DFT results

compound  symmetry  system  theory  result
Ni3S4  I4_1/amd  point defect Cu_Ni (4-fold site), 1 in 12  r2SCAN  lattice constant a 6.666 Å; cell length c 9.426 Å; doped-site bond distance d_avg, averaged over the 4 nearest neighbours 2.238 Å; relative change in volume per atom 1.129 %
Nb3TiC2N2  P3m1  -  r2SCAN  lattice constant a 2.997 Å; cell length c 22.59 Å
Li16SBr11Cl4  P1  -  PBE  lattice constant a 9.413 Å; b 9.414 Å; cell length c 9.414 Å
TaTiSi2  Immm  under +1% of biaxial strain in the (010) plane (on the ordered crystal's own axes)  PBE  lattice constant a 3.607 Å; b 4.503 Å; cell length c 7.595 Å
Pt3RbCsS4  Fmm2  -  PBEsol  lattice constant a 6.401 Å; b 10.87 Å; cell length c 13.28 Å; mass density 6.698 g/cc; average nearest-neighbor distance ⟨dNN⟩ 2.624 Å; separation of the closest pair of atoms 2.341 Å
Ge3Sn3N8  C2  point defect Al_Ge (site 1 of 2), 8.33% Al  PBEsol  lattice constant a 9.992 Å; b 7.154 Å; cell length c 6.986 Å; doped-site bond distance d_avg, averaged over the 4 nearest neighbours 1.874 Å; relative change in volume per atom 0.251 %
Ge3Si  P6_3mc  -  LDA  lattice constant a 3.931 Å; cell length c 12.88 Å; mass density 4.739 g/cc; average nearest-neighbor distance ⟨dNN⟩ 2.393 Å; shortest distance between non-H atoms 2.379 Å
W2MoS3Se3  -  Br substituting for S (site 2 of 3) in a sheet, 1 in 9  PBEsol  lattice constant a 3.221 Å; b 16.66 Å; thickness d from the bottommost to the topmost atom 3.616 Å; doped-site bond distance d_avg, averaged over the 3 nearest neighbours 2.663 Å; relative change in area per atom 0.543 %
GeBi2Sb2Se7  P3m1  -  rVV10  lattice constant a 4.160 Å; cell length c 22.59 Å
Mo2Nb3TiC3  P3m1  -  r2SCAN  lattice constant a 3.091 Å; cell length c 14.51 Å
gamma-GaSe  R3m  point defect S_Se (site 2 of 2), 1 in 14  PBE+D3(BJ)  lattice constant a 3.759 Å; cell length c 23.72 Å; doped-site bond distance d_avg, averaged over the 3 nearest neighbours 2.362 Å; relative change in volume per atom -0.854 %
CuPt-ordered GaInSb2  R3m  under -1.5% of biaxial strain in the (0001) plane ({111} on the underlying cubic axes)  PBEsol  lattice constant a 4.400 Å; cell length c 22.14 Å